{"compound": "SnCdHg2S4", "space_group": "I-4", "method": "LDA", "remark": "doubtful: the cell and its end members may not have kept one structure", "energy of mixing from SnHg3S4 and SnCd3S4 in the I-42m structure [meV/atom]": 1.134}